First-principles data

YAg8 [I4/mmm], (101) surface, 7.6 Å film
functional: SCAN+rVV10
remark: doubtful: it includes the strain energy of another functional's geometry
surface energy γ: 1.2 J/m^2

Sc3Se(100) [No. 82], 11.0 Å thick film
functional: MACE-MPA-0 (machine-learned potential)
surface energy γ: 1.1 J/m^2

CuYSi(11-20) [No. 194], 8.2 Å thick film
functional: DFT-r2SCAN
surface energy γ: 1.7 J/m^2

YLuO4(010) [No. 8], 7.3 Å thick film
functional: DFT-HSE06
surface energy γ: 1.4 J/m^2

Ta3W2Mo [Cmmm], (010) surface, 13.6 Å film
functional: EAM (force field)
surface energy γ: 2.1 J/m^2

Cu4Pd4Pt(110) [No. 139], 11.4 Å thick film
functional: DFT (LDA)
remark: doubtful: it includes the strain energy of another functional's geometry
surface energy γ: 2.2 J/m^2

ZrCoGe [P4/nmm], (001) surface, 12.8 Å film
functional: PET-OMat-S (machine-learned potential)
surface energy γ: 1.1 J/m^2

NaLiZnTe2 [P3m1], (11-20) surface, 13.3 Å film
functional: r2SCAN+SOC
remark: doubtful: it includes the strain energy of another functional's geometry
surface energy γ: 0.3 J/m^2

FeRu2Ta(110) [No. 225], 6.5 Å thick film
functional: DFT (LDA)
remark: doubtful: it includes the strain energy of another functional's geometry
surface energy γ: 3.1 J/m^2

Ba2Se3 [P-1], (010) surface, 9.8 Å film
functional: r2SCAN+SOC
remark: doubtful: it includes the strain energy of another functional's geometry
surface energy γ: 0.5 J/m^2

LiCl2(100) [No. 2], 14.0 Å thick film
functional: HISS
remark: doubtful: it includes the strain energy of another functional's geometry
surface energy γ: 0.1 J/m^2

HfRhNiSn [F-43m], (110) surface, 4.5 Å film
functional: DFT-PBEsol
surface energy γ: 1.6 J/m^2